Relaxed structures from a DFT study of Mo on Al's site at the 1/2⟨110⟩ 60° dislocation in Al (Fm-3m)

They can include metastable forms and reference structures, such as a clean host or a free molecule. Learned potentials proposed many of the starting structures, and made any amorphous part.

The defect in the dipole's cell (Al629Mo), relaxed in PBEsol with the first 426 atoms held:
630
Lattice="43.3893 0 -0.7098 1.2841 27.7781 0.7352 0 0 8.5178" pbc="T T T"
Al 20.826 1.059 -0.305
Al 42.283 10.453 -0.291
Al 27.617 3.15 -0.191
Al 22.583 3.271 -0.233
Al 24.313 5.518 -0.17
Al 40.767 8.048 -0.192
Al 32.639 3.179 -0.118
Al 37.671 3.33 -0.068
Al 29.294 5.449 -0.14
Al 34.268 5.519 -0.109
Al 39.254 5.678 -0.104
Al 26.018 7.792 -0.125
Al 30.944 7.769 -0.119
Al 21.109 7.94 -0.125
Al 35.867 7.873 -0.133
Al 22.811 10.21 -0.08
Al 41.154 1.187 -0.003
Al 42.734 3.523 -0.03
Al 2.209 8.272 0.344
Al 3.698 10.674 0.251
Al 0.896 5.864 0.652
Al 2.873 1.386 0.794
Al 4.491 3.717 0.83
Al 44.328 24.488 0.819
Al 40.845 26.63 0.753
Al 42.745 22.14 0.854
Al 8.019 1.49 0.991
Al 42.991 15.171 1.014
Al 23.372 0.953 1.127
Al 18.273 1.177 1.109
Al 13.153 1.408 1.09
Al 9.747 3.768 1.118
Al 6.125 5.994 1.135
Al 41.42 12.756 1.096
Al 25.104 3.194 1.203
Al 20.053 3.373 1.179
Al 14.944 3.61 1.175
Al 21.814 5.596 1.242
Al 43.195 8.152 1.166
Al 39.868 10.345 1.187
Al 30.129 3.143 1.265
Al 35.153 3.246 1.332
Al 26.805 5.466 1.262
Al 31.78 5.468 1.298
Al 36.758 5.592 1.316
Al 16.768 5.804 1.251
Al 41.759 5.77 1.322
Al 11.492 6.012 1.274
Al 28.48 7.762 1.299
Al 33.406 7.808 1.298
Al 23.559 7.853 1.292
Al 18.676 8.045 1.302
Al 38.322 7.954 1.264
Al 13.914 8.303 1.338
Al 25.244 10.131 1.331
Al 38.609 1.086 1.392
Al 40.196 3.424 1.367
Al 9.278 8.399 1.398
Al 20.391 10.314 1.353
Al 15.6 10.571 1.396
Al 22.07 12.585 1.393
Al 17.28 12.84 1.433
Al 10.841 10.766 1.463
Al 12.485 13.056 1.479
Al 18.94 15.113 1.468
Al 14.131 15.335 1.505
Al 9.285 15.421 1.545
Al 15.8 17.611 1.541
Al 2.543 26.828 1.519
Al 4.59 8.361 1.597
Al 6.091 10.733 1.584
Al 7.673 13.087 1.55
Al 4.438 15.35 1.617
Al 1.169 17.57 1.647
Al 6.042 17.709 1.586
Al 10.927 17.733 1.557
Al 2.744 19.945 1.594
Al 17.502 19.881 1.586
Al 12.593 20.028 1.586
Al 7.667 20.05 1.58
Al 19.306 22.127 1.638
Al 4.342 22.299 1.57
Al 14.298 22.302 1.631
Al 9.317 22.37 1.6
Al 5.97 24.639 1.578
Al 7.621 26.969 1.622
Al 2.851 12.971 1.67
Al 21.102 24.333 1.704
Al 16.026 24.549 1.694
Al 10.992 24.67 1.651
Al 12.698 26.944 1.728
Al 1.298 10.569 1.763
Al 17.784 26.762 1.766
Al 1.9 3.621 2.147
Al 0.314 1.288 2.159
Al 3.465 5.945 2.217
Al 43.389 26.731 2.198
Al 5.437 1.463 2.298
Al 43.678 19.864 2.326
Al 7.12 3.751 2.441
Al 43.83 12.869 2.449
Al 20.826 1.059 2.534
Al 15.714 1.298 2.523
Al 10.59 1.477 2.476
Al 42.283 10.453 2.548
Al 27.617 3.15 2.649
Al 22.583 3.271 2.606
Al 17.508 3.488 2.596
Al 12.357 3.721 2.583
Al 40.767 8.048 2.648
Al 32.639 3.179 2.722
Al 29.294 5.449 2.7
Al 24.312 5.518 2.669
Al 34.268 5.519 2.73
Al 19.304 5.694 2.663
Al 39.254 5.678 2.736
Al 14.176 5.92 2.684
Al 8.78 6.023 2.666
Al 26.018 7.792 2.714
Al 30.943 7.769 2.72
Al 21.109 7.94 2.714
Al 35.867 7.873 2.706
Al 16.274 8.166 2.736
Al 41.154 1.187 2.837
Al 37.671 3.33 2.771
Al 42.734 3.523 2.809
Al 11.592 8.408 2.785
Al 22.811 10.21 2.76
Al 17.988 10.436 2.791
Al 13.221 10.698 2.846
Al 19.672 12.708 2.832
Al 6.946 8.365 2.88
Al 8.466 10.761 2.934
Al 14.886 12.964 2.875
Al 10.078 13.096 2.929
Al 16.541 15.235 2.907
Al 11.711 15.399 2.942
Al 18.22 17.507 2.947
Al 5.264 13.044 3.023
Al 6.861 15.402 2.995
Al 3.602 17.651 3.031
Al 8.484 17.739 2.988
Al 13.367 17.689 2.969
Al 19.935 19.776 2.998
Al 5.204 20.01 3.003
Al 15.051 19.967 3.008
Al 10.131 20.057 3.002
Al 1.852 22.226 2.984
Al 6.83 22.35 3.002
Al 11.806 22.353 3.037
Al 3.457 24.572 2.968
Al 8.481 24.676 3.034
Al 5.082 26.911 2.983
Al 3.698 10.674 3.091
Al 2.017 15.271 3.087
Al 16.796 22.224 3.058
Al 18.557 24.448 3.121
Al 13.506 24.626 3.097
Al 10.161 26.978 3.105
Al 2.209 8.272 3.184
Al 20.337 26.644 3.191
Al 15.237 26.868 3.173
Al 0.896 5.864 3.491
Al 2.873 1.386 3.633
Al 40.845 26.63 3.592
Al 4.491 3.717 3.669
Al 42.745 22.14 3.694
Al 44.328 24.488 3.658
Al 8.019 1.49 3.83
Al 18.273 1.177 3.948
Al 13.153 1.408 3.929
Al 41.42 12.756 3.935
Al 42.991 15.171 3.853
Al 23.372 0.953 3.966
Al 25.104 3.194 4.042
Al 20.053 3.373 4.018
Al 14.944 3.61 4.014
Al 9.747 3.768 3.958
Al 6.125 5.994 3.974
Al 43.195 8.152 4.005
Al 39.868 10.345 4.027
Al 30.129 3.143 4.105
Al 26.805 5.466 4.102
Al 31.78 5.468 4.137
Al 21.814 5.596 4.082
Al 16.768 5.804 4.09
Al 11.492 6.012 4.114
Al 28.48 7.762 4.138
Al 33.406 7.808 4.137
Al 23.559 7.853 4.131
Al 18.676 8.045 4.142
Al 38.322 7.954 4.104
Al 38.609 1.086 4.231
Al 35.153 3.246 4.171
Al 40.196 3.424 4.206
Al 36.758 5.592 4.155
Al 41.759 5.77 4.161
Al 13.914 8.303 4.177
Al 9.278 8.399 4.238
Al 25.244 10.131 4.17
Al 20.391 10.314 4.192
Al 15.6 10.571 4.235
Al 22.07 12.585 4.233
Al 10.841 10.766 4.302
Al 17.28 12.84 4.272
Al 12.485 13.056 4.318
Al 18.94 15.113 4.308
Al 14.131 15.335 4.344
Al 4.59 8.361 4.436
Al 6.091 10.733 4.423
Al 7.673 13.087 4.389
Al 9.285 15.421 4.384
Al 15.8 17.611 4.38
Al 6.042 17.709 4.425
Al 10.927 17.733 4.397
Al 2.744 19.945 4.433
Al 17.502 19.881 4.426
Al 12.593 20.028 4.425
Al 7.667 20.05 4.419
Al 4.342 22.299 4.409
Al 9.317 22.37 4.44
Al 5.97 24.639 4.417
Al 2.543 26.828 4.358
Al 2.851 12.971 4.509
Al 4.438 15.35 4.456
Al 1.169 17.57 4.487
Al 19.306 22.127 4.477
Al 14.298 22.302 4.47
Al 21.102 24.333 4.543
Al 16.026 24.549 4.533
Al 10.992 24.67 4.49
Al 7.621 26.969 4.461
Al 1.298 10.569 4.602
Al 17.784 26.762 4.605
Al 12.698 26.944 4.567
Al 0.314 1.288 4.998
Al 1.9 3.621 4.986
Al 43.389 26.731 5.037
Al 5.437 1.463 5.137
Al 3.465 5.945 5.056
Al 43.678 19.864 5.165
Al 10.59 1.477 5.316
Al 7.12 3.751 5.281
Al 43.83 12.869 5.289
Al 20.826 1.059 5.374
Al 15.714 1.298 5.362
Al 22.583 3.271 5.445
Al 17.508 3.488 5.436
Al 12.357 3.721 5.422
Al 42.283 10.453 5.387
Al 27.617 3.15 5.488
Al 29.294 5.449 5.539
Al 24.312 5.518 5.508
Al 19.304 5.694 5.502
Al 14.176 5.92 5.523
Al 8.78 6.023 5.506
Al 35.867 7.873 5.545
Al 40.767 8.048 5.487
Al 32.639 3.179 5.561
Al 37.671 3.33 5.61
Al 42.734 3.523 5.648
Al 34.268 5.519 5.57
Al 39.254 5.678 5.575
Al 26.018 7.792 5.553
Al 30.944 7.769 5.56
Al 21.109 7.94 5.553
Al 16.274 8.166 5.576
Al 11.592 8.408 5.624
Al 22.811 10.21 5.599
Al 17.988 10.436 5.63
Al 41.154 1.187 5.676
Al 6.946 8.365 5.72
Al 13.221 10.698 5.685
Al 19.672 12.708 5.671
Al 14.886 12.964 5.714
Al 16.541 15.235 5.746
Al 8.466 10.761 5.773
Al 10.078 13.096 5.768
Al 6.861 15.402 5.835
Al 11.711 15.399 5.781
Al 18.22 17.507 5.787
Al 8.484 17.739 5.827
Al 13.367 17.689 5.809
Al 19.935 19.776 5.837
Al 5.204 20.01 5.842
Al 15.051 19.967 5.847
Al 10.131 20.057 5.841
Al 1.852 22.226 5.823
Al 6.83 22.35 5.841
Al 3.457 24.572 5.807
Al 5.082 26.911 5.823
Al 3.698 10.674 5.93
Al 5.264 13.044 5.863
Al 2.017 15.271 5.926
Al 3.602 17.651 5.871
Al 16.796 22.224 5.897
Al 11.806 22.353 5.877
Al 13.506 24.626 5.936
Al 8.481 24.676 5.873
Al 10.161 26.978 5.945
Al 2.209 8.272 6.023
Al 18.557 24.448 5.96
Al 20.337 26.644 6.031
Al 15.237 26.868 6.012
Al 0.896 5.864 6.33
Al 40.845 26.63 6.432
Al 2.873 1.386 6.472
Al 4.491 3.717 6.508
Al 42.745 22.14 6.533
Al 44.328 24.488 6.497
Al 8.019 1.49 6.669
Al 42.991 15.171 6.692
Al 23.372 0.953 6.806
Al 18.273 1.177 6.787
Al 13.153 1.408 6.769
Al 9.747 3.768 6.797
Al 6.125 5.994 6.814
Al 43.195 8.152 6.845
Al 41.42 12.756 6.775
Al 30.129 3.143 6.944
Al 25.104 3.194 6.882
Al 20.053 3.373 6.858
Al 14.944 3.61 6.853
Al 26.805 5.466 6.941
Al 21.814 5.596 6.921
Al 16.768 5.804 6.929
Al 38.322 7.954 6.943
Al 39.868 10.345 6.866
Al 35.153 3.246 7.01
Al 40.196 3.424 7.046
Al 31.78 5.468 6.976
Al 36.758 5.592 6.995
Al 41.759 5.77 7
Al 11.493 6.012 6.953
Al 28.48 7.762 6.977
Al 33.406 7.808 6.976
Al 23.559 7.853 6.971
Al 18.676 8.045 6.981
Al 13.914 8.303 7.016
Al 25.244 10.131 7.01
Al 20.391 10.314 7.032
Al 38.609 1.086 7.071
Al 9.278 8.399 7.077
Al 15.6 10.571 7.074
Al 10.841 10.766 7.142
Al 22.07 12.585 7.072
Al 17.28 12.84 7.112
Al 18.94 15.113 7.147
Al 7.673 13.087 7.228
Al 12.485 13.056 7.157
Al 14.131 15.335 7.183
Al 9.285 15.421 7.223
Al 15.8 17.611 7.219
Al 10.927 17.733 7.236
Al 4.342 22.299 7.248
Al 2.543 26.828 7.197
Al 4.59 8.361 7.275
Al 6.091 10.733 7.262
Al 2.851 12.971 7.348
Al 4.438 15.35 7.295
Al 1.169 17.57 7.326
Al 6.042 17.709 7.265
Al 2.744 19.945 7.273
Al 17.502 19.881 7.265
Al 12.593 20.028 7.264
Al 7.667 20.05 7.258
Al 19.306 22.127 7.316
Al 14.298 22.302 7.31
Al 9.317 22.37 7.279
Al 5.97 24.639 7.256
Al 10.992 24.67 7.33
Al 7.621 26.969 7.301
Al 1.298 10.569 7.442
Al 21.102 24.333 7.382
Al 16.026 24.549 7.372
Al 17.784 26.762 7.445
Al 12.698 26.944 7.406
Al 0.314 1.288 7.838
Al 1.9 3.621 7.826
Al 3.465 5.945 7.895
Al 43.389 26.731 7.876
Al 5.437 1.463 7.977
Al 43.678 19.864 8.005
Al 7.12 3.751 8.12
Al 43.83 12.869 8.128
Al 15.714 1.298 8.202
Al 10.59 1.477 8.155
Al 17.508 3.488 8.275
Al 12.357 3.721 8.262
Al 19.304 5.694 8.341
Al 8.78 6.023 8.345
Al 14.176 5.92 8.362
Al 16.274 8.166 8.415
Al 11.592 8.408 8.464
Al 17.988 10.436 8.47
Al 13.221 10.698 8.524
Al 19.672 12.708 8.511
Al 6.946 8.365 8.559
Al 8.466 10.761 8.613
Al 14.886 12.964 8.553
Al 10.078 13.096 8.607
Al 16.541 15.235 8.586
Al 11.711 15.399 8.621
Al 18.22 17.507 8.626
Al 13.367 17.689 8.648
Al 3.457 24.572 8.647
Al 5.264 13.044 8.702
Al 6.861 15.402 8.674
Al 3.602 17.651 8.71
Al 8.484 17.739 8.667
Al 19.935 19.776 8.677
Al 5.204 20.01 8.681
Al 15.051 19.967 8.687
Al 10.131 20.057 8.68
Al 1.852 22.226 8.663
Al 16.796 22.224 8.737
Al 6.83 22.35 8.681
Al 11.806 22.353 8.716
Al 8.481 24.676 8.713
Al 5.082 26.911 8.662
Al 2.017 15.271 8.766
Al 18.557 24.448 8.8
Al 13.506 24.626 8.776
Al 10.161 26.978 8.784
Al 20.337 26.644 8.87
Al 15.237 26.868 8.852
Al 25.913 0.878 -0.273
Al 39.008 12.644 -0.259
Al 30.989 0.845 -0.169
Al 37.442 10.249 -0.184
Al 34.168 12.478 -0.15
Al 36.059 0.986 -0.057
Al 27.689 10.092 -0.096
Al 32.569 10.112 -0.125
Al 29.337 12.404 -0.081
Al 30.947 14.785 -0.084
Al 24.483 12.49 -0.041
Al 26.128 14.77 -0.014
Al 29.374 19.395 0.054
Al 27.149 21.791 0.172
Al 32.432 21.755 0.191
Al 28.862 24.055 0.322
Al 23.663 24.214 0.279
Al 30.586 26.326 0.448
Al 25.455 26.411 0.361
Al 34.078 24.061 0.598
Al 35.718 26.419 0.667
Al 37.704 21.947 0.817
Al 39.255 24.293 0.781
Al 41.235 19.769 0.945
Al 38.176 14.943 1.149
Al 39.718 17.366 1.054
Al 36.39 19.538 1.116
Al 28.45 0.843 1.188
Al 36.587 12.55 1.223
Al 34.893 17.158 1.223
Al 33.521 0.9 1.315
Al 30.129 10.08 1.316
Al 35.006 10.174 1.272
Al 31.753 12.423 1.306
Al 33.347 14.791 1.283
Al 26.903 12.419 1.36
Al 28.532 14.712 1.379
Al 23.726 14.861 1.43
Al 30.135 17.024 1.407
Al 31.677 19.425 1.37
Al 25.398 17.132 1.459
Al 20.628 17.387 1.51
Al 27.053 19.417 1.519
Al 22.345 19.656 1.565
Al 29.733 21.799 1.619
Al 24.415 21.906 1.611
Al 26.242 24.102 1.707
Al 31.453 24.047 1.817
Al 28.014 26.349 1.807
Al 22.894 26.524 1.774
Al 33.16 26.34 1.988
Al 35.115 21.852 2.06
Al 38.286 26.525 2.144
Al 36.692 24.187 2.153
Al 41.798 24.395 2.223
Al 40.24 22.048 2.271
Al 42.136 17.473 2.407
Al 38.802 19.664 2.429
Al 40.581 15.061 2.497
Al 37.302 17.245 2.542
Al 25.915 0.875 2.57
Al 39.008 12.646 2.579
Al 35.757 14.86 2.64
Al 30.99 0.844 2.672
Al 27.686 10.087 2.746
Al 32.569 10.118 2.719
Al 37.442 10.249 2.656
Al 34.169 12.485 2.691
Al 36.059 0.985 2.784
Al 29.331 12.398 2.761
Al 24.481 12.487 2.798
Al 30.946 14.72 2.766
Al 26.126 14.768 2.829
Al 27.765 17.044 2.849
Al 32.497 17.122 2.754
Al 33.985 19.467 2.751
Al 21.335 14.982 2.87
Al 23.018 17.253 2.909
Al 29.398 19.39 2.888
Al 24.715 19.526 2.964
Al 27.055 21.808 3.01
Al 32.402 21.773 3.037
Al 21.839 22.015 3.049
Al 23.66 24.216 3.121
Al 28.835 24.064 3.158
Al 25.456 26.411 3.203
Al 30.587 26.326 3.29
Al 34.075 24.061 3.43
Al 35.714 26.413 3.505
Al 39.259 24.294 3.621
Al 37.705 21.951 3.653
Al 41.233 19.768 3.784
Al 39.717 17.365 3.885
Al 36.399 19.539 3.947
Al 28.45 0.842 4.029
Al 38.17 14.946 3.987
Al 35.005 10.171 4.112
Al 36.59 12.548 4.057
Al 33.35 14.789 4.132
Al 34.879 17.17 4.089
Al 33.521 0.899 4.155
Al 30.129 10.078 4.155
Al 26.903 12.422 4.204
Al 31.753 12.418 4.157
Al 28.534 14.714 4.222
Al 30.14 17.037 4.21
Al 23.727 14.86 4.271
Al 25.401 17.134 4.304
Al 27.058 19.418 4.35
Al 31.653 19.493 4.341
Al 20.626 17.387 4.351
Al 22.345 19.656 4.405
Al 29.732 21.795 4.404
Al 24.415 21.907 4.459
Al 26.249 24.093 4.554
Al 22.895 26.525 4.614
Al 31.457 24.026 4.658
Al 28.015 26.339 4.658
Al 33.157 26.324 4.831
Al 35.126 21.852 4.899
Al 36.686 24.183 4.995
Al 38.288 26.525 4.983
Al 40.24 22.049 5.107
Al 41.802 24.395 5.064
Al 42.132 17.474 5.243
Al 40.582 15.061 5.336
Al 38.806 19.665 5.266
Al 25.912 0.877 5.407
Al 39.008 12.644 5.419
Al 37.321 17.241 5.375
Al 30.988 0.836 5.512
Al 37.442 10.247 5.495
Al 34.169 12.474 5.535
Al 35.768 14.841 5.476
Al 36.059 0.984 5.622
Al 27.69 10.092 5.584
Al 32.569 10.11 5.56
Al 29.337 12.402 5.602
Al 24.484 12.489 5.637
Al 30.949 14.78 5.61
Al 32.5 17.182 5.628
Al 33.999 19.474 5.622
Al 26.129 14.772 5.67
Al 21.332 14.982 5.709
Al 27.798 17.061 5.686
Al 23.021 17.256 5.749
Al 29.369 19.424 5.75
Al 24.724 19.527 5.8
Al 27.148 21.788 5.855
Al 32.447 21.773 5.896
Al 21.84 22.018 5.89
Al 28.881 24.022 6.012
Al 23.666 24.214 5.963
Al 25.458 26.407 6.045
Al 30.586 26.311 6.124
Al 34.085 24.047 6.287
Al 35.721 26.417 6.34
Al 37.716 21.95 6.484
Al 39.255 24.294 6.461
Al 41.234 19.77 6.622
Al 39.719 17.363 6.727
Al 38.183 14.94 6.826
Al 36.407 19.527 6.792
Al 28.451 0.839 6.865
Al 36.591 12.548 6.899
Al 34.952 17.118 6.899
Al 33.523 0.902 6.994
Al 30.132 10.081 6.992
Al 35.008 10.167 6.951
Al 26.907 12.428 7.041
Al 31.753 12.449 6.99
Al 33.348 14.823 6.97
Al 28.542 14.728 7.059
Al 23.726 14.863 7.109
Al 25.409 17.129 7.14
Al 30.166 17.139 7.069
Mo 31.67 19.494 7.12
Al 20.627 17.386 7.19
Al 27.038 19.408 7.198
Al 22.349 19.656 7.244
Al 29.917 21.741 7.282
Al 24.429 21.904 7.296
Al 26.272 24.081 7.39
Al 31.48 24.064 7.502
Al 28.019 26.344 7.488
Al 22.895 26.525 7.454
Al 33.17 26.332 7.667
Al 35.192 21.875 7.763
Al 36.698 24.199 7.833
Al 38.295 26.53 7.823
Al 40.234 22.048 7.949
Al 41.801 24.393 7.901
Al 42.132 17.473 8.083
Al 38.8 19.666 8.111
Al 40.584 15.06 8.176
Al 37.331 17.233 8.225
Al 35.771 14.843 8.319
Al 32.512 17.165 8.4
Al 34.027 19.451 8.361
Al 21.332 14.983 8.548
Al 27.792 17.057 8.526
Al 23.021 17.254 8.585
Al 24.72 19.527 8.644
Al 21.84 22.017 8.727
